Computed values

Within DFT (LDA), cubic Br3CsPb is found to have a computed smallest direct gap of 1.387 eV. LaPRhSi in P4/nmm, #129 was studied in TM, where its volume equals 19.5 Å³ per atom. Within PET-OMat-S (machine-learned potential), Al2SeTeZr2 in P4mm, #99 (-1% biaxial strain in the (110) plane) is found to have a volume of 22.2 Å³ per atom. Li4Sc4SeTe7 in R3m, #160 was studied in PET-OMAD-S (machine-learned potential) (remark: without LO-TO splitting), where its highest zone-center phonon frequency equals 277 cm⁻¹. Within LAK, InMn2Rh3 in P4/mmm, #123 (+1.6% uniaxial strain along [001], other dimensions held) is found to have a density of states within about 0.2 eV of the Fermi level of 0.617 states/eV per atom, a spin polarisation near the Fermi level of 36.33 %, a largest spin moment on one atom of 4.017 μB, an energy relative to the unstrained cell of 2.515 meV/atom and a uniaxial stress, positive in tension of 3.417 GPa. Within DFT-HSE06, La4Sn3 in R-3, #148 (on the lattice of La4Zn3) is found to have a computed band gap of 0.00 eV. Pd3Sn4 in R-3m, #166 was studied in vdW-DF2, where its volume equals 24.6 Å³ per atom. Sn2Ta2Se7Te in Pm was studied in rev-vdW-DF2, where its volume equals 24.9 Å³ per atom. FeSn2 in Fddd was studied in PET-OMat-S (machine-learned potential), where its shear modulus (Hill average) equals 52.41 GPa, its Young's modulus (Hill average) equals 129.5 GPa, its Poisson's ratio (Hill average) equals 0.235, its longitudinal speed of sound in a polycrystal equals 4.237 km/s, its transverse speed of sound in a polycrystal equals 2.493 km/s and its elastic Debye temperature equals 306.9 K. B2GaNP4Sc2 in Imm2, #44 was studied in DFT-PBEsol, where its volume equals 15.7 Å³ per atom. As measured, unstrained TeZn (F-43m) has a band gap of 2.26 eV (298 K). TeZn in P4_2/mnm, #136 (+4.5% shear strain between [110] and [001]) was studied in PBEsol+U, where its computed smallest direct gap equals 1.541 eV. Co4FeNi12Pt in P-1, #2 (+1% uniaxial strain along [100]) was studied in DFT-PBEsol, where its density of states within about 0.4 eV of the Fermi level equals 1.222 states/eV per atom, its spin polarisation near the Fermi level equals -63.41 %, its largest spin moment on one atom equals 2.729 μB, its energy relative to the unstrained cell equals 1.018 meV/atom and its uniaxial stress, positive in tension equals 2.980 GPa. Within optPBE-vdW, C15 Ir2U (remark: doubtful: it includes the strain energy of another functional's geometry) is found to have a formation energy of -0.58 eV per atom. La2AgGa in Fm-3m was studied in DFT-PBEsol, where its density of states within about 0.2 eV of the Fermi level equals 1.109 states/eV per atom, its mean Fermi velocity equals 2.864 10⁵ m/s, its shear modulus (Hill average) equals 15.77 GPa, its Young's modulus (Hill average) equals 43.32 GPa, its elastic constant C11 equals 66.15 GPa and its elastic constant C12 equals 52.25 GPa. BaWPO6 in P312 was studied in MACE-MPA-0 (machine-learned potential), where its elastic constant C44 equals 34.06 GPa, its Poisson's ratio (Hill average) equals 0.319, its longitudinal speed of sound in a polycrystal equals 5.268 km/s, its transverse speed of sound in a polycrystal equals 2.718 km/s and its elastic Debye temperature equals 372.8 K. PbS2Te3Zn4 in Cm, #8 (on the lattice of CdZn4S2Te3) was studied in DFT-PBEsol, where its hole mass (harmonic mean over directions) equals 0.857 m_e. Within DFT-HSE06, AgAlNi2Te4 in I-42m, #121 (on the lattice of AgZn2AlTe4) is found to have a density of states within about 0.2 eV of the Fermi level of 0.525 states/eV per atom. GaInN4Sc2 in Amm2, #38 was studied in DFT-HSE06, where its volume equals 13.9 Å³ per atom. Within rev-vdW-DF2, Mo2Se8TaV in P3m1, #156 (-1.5% uniaxial strain along [11-20]) is found to have a density of states within about 0.4 eV of the Fermi level of 0.334 states/eV per atom, a spin polarisation near the Fermi level of -8.14 %, a largest spin moment on one atom of 0.846 μB, an energy relative to the unstrained cell of 2.266 meV/atom and a uniaxial stress, positive in tension of -2.298 GPa. Within DFT-PBEsol, CsRb2TcO4 in I-4 is found to have a static dielectric constant of 9.7. Within DFT-PBEsol, Cl6InK4Tl in C2/m, #12 (+0.5% biaxial strain in the (010) plane) is found to have a computed smallest direct gap of 3.343 eV. Within DFT-PBEsol, Ca2RhPt3 in R-3m is found to have a density of states within about 0.2 eV of the Fermi level of 0.403 states/eV per atom, a shear modulus (Hill average) of 72.33 GPa, a Young's modulus (Hill average) of 187.2 GPa, an elastic constant C11 of 260.0 GPa, an elastic constant C12 of 103.2 GPa and an elastic constant C13 of 94.00 GPa. MgCd5Se2Te4 in P3m1 was studied in DFT-r2SCAN (remark: without LO-TO splitting), where its highest zone-center phonon frequency equals 272 cm⁻¹. Within DFT-HSE06, Cu4Sb4Sr in I4/m, #87 (on the lattice of SrAu4Sb4) is found to have a density of states within about 0.2 eV of the Fermi level of 0.190 states/eV per atom.